Within r2SCAN, Ac4 Al1 B12 Mn3 Si4 [C222, #21] is found to have a calculated E_g of 0.00 eV.

Within HSE06, LiTh3SbO5 [P4/nmm] is found to have a calculated E_g of 1.03 eV.